Simulation summary

r²SCAN run on Hf3TaPt4Si4 in Pm finished: density of states N(E) averaged over approximately E_F ± 0.4 eV = 0.359 states/eV per atom, mixing energy relative to HfPtSi and TaPtSi in the Pnma structure = 5.324 meV atom⁻¹
optB86b-vdW+U run on MoTlOI4 in C2, sheet, 3 layers (remark: not the ground state) finished: maximum atom-resolved spin moment = 1.012 μB
r²SCAN run on chromium carbide (Cr3C2) in Cmcm, nitrogen at the carbon position (N(C)) (6-fold site), substitution level 1/12 finished: lattice parameter a = 2.803 Å, b = 9.172 Å, c lattice constant = 6.837 Å, average distance from the dopant site to its 6 nearest neighbors = 1.971 Å, relative change in volume per atom = -0.291 %
HSE06 run on intermetallic IrCo2NiGa4 in R-3m, (10-10) slab, film thickness 4.7 Å finished: density of states N(E) averaged over approximately E_F ± 0.2 eV = 0.228 states/eV per atom, degree of spin polarisation around E_F = 12.85 %, maximum atom-resolved spin moment = 1.954 μB
HSE06 run on intermetallic Ba2NiCu in R3m, neutral barium vacancy (V(Ba)) (site 2 of 2), 28-atom cell, chemical potentials of the pure elements (remark: doubtful: it includes the strain energy of another functional's geometry) finished: E_f = 1.6 eV
GGA-PBEsol run on barium palladium phosphide (BaPdP), (11-20)-oriented film, about 8 Å thick, orientation given in the ordered crystal's axes, with lanthanum in place of the outermost barium finished: mean nearest-neighbour distance = 2.601 Å, z_max − z_min of the atomic positions = 6.224 Å, nearest-neighbor distance between a substituted site and the rest of the film = 3.097 Å
GGA-PBEsol run on K4RuN6O12 in R-3, neutral ruthenium self-interstitial (Ru(i)), 46-atom cell, chemical potentials of the pure elements finished: E_f = 2.1 eV
r²SCAN run on mercury antimonide (HgSb2), (110)-oriented film, thickness ~10 Å, Bi replacing the outermost Sb atoms finished: E_vac − E_F = 4.1 eV
LDA run on scandium zinc tin nitride (Sc6ZnSnN8) in P-42m, yttrium at the scandium position (Y(Sc)) (site 2 of 3), substitution level 1/12 finished: calculated largest energy gap near the Fermi level = 1.525 eV, calculated gap between the highest occupied and lowest unoccupied levels = 1.525 eV
PET-OMAD-S (machine-learned potential) run on BeZn3Te4 in P-4m2, Se substituting for Te (next to 2 Be and 2 Zn), 1 in 16 finished: substitution energy = -0.5 eV
GGA-PBEsol run on thallium copper manganese selenide (TlCuMnSe2) in I-4m2, neutral selenium vacancy (V(Se)), 25-site supercell (remark: not the ground state; doubtful: the moment doesn't fit the electron count, so bands are partly filled on this k-mesh) finished: net spin magnetic moment per cell = 23.15 μB, maximum atom-resolved spin moment = 3.985 μB
BEEF-vdW run on intermetallic MgScPd6 in P4/mmm, neutral magnesium on the palladium site (Mg(Pd)) (next to 8 Pd and 4 Sc), 32-atom cell, chemical potentials of the pure elements (remark: doubtful: it includes the strain energy of another functional's geometry) finished: E_f = -0.4 eV